- Ti2NbN3 in C2/m, -1% equibiaxial strain in (001): PBEsol density of states N(E) averaged over approximately EF ± 0.4 eV 0.431 states/eV per atom, strain energy 3.239 meV atom⁻¹, average in-plane stress (σxx + σyy)/2 (tensile > 0) -5.252 GPa
- Nb3VO8 in C222: PBE density of states N(E) averaged over approximately EF ± 0.4 eV 0.287 states/eV per atom, spin polarisation of the electronic states near the Fermi level -18.67 %, max. atomic spin moment ms 1.245 μB
- Ga3Al3N5As in Cm, +1% equibiaxial strain in (001): r2SCAN density of states N(E) averaged over approximately EF ± 0.4 eV 0.036 states/eV per atom
- V2SeTe3 in P-3m1: LDA density of states N(E) averaged over approximately EF ± 0.4 eV 0.741 states/eV per atom, spin polarisation of the electronic states near the Fermi level -15.42 %, max. atomic spin moment ms 0.662 μB
- Nb2CN in Cmmm: PW91 density of states N(E) averaged over approximately EF ± 0.4 eV 0.399 states/eV per atom
- Ta3WC4 in P-1, C2/m ordering, 42% unlike pairs: LDA+SOC density of states N(E) averaged over approximately EF ± 0.4 eV 0.334 states/eV per atom
- TiMoN2 in P-6, +4.5% biaxial strain in the (0001) plane, other dimensions held: WC density of states N(E) averaged over approximately EF ± 0.4 eV 0.211 states/eV per atom
- ZrTi6PtSi8 in Pm, +2.25% [001] uniaxial strain: LDA density of states N(E) averaged over approximately EF ± 0.4 eV 0.536 states/eV per atom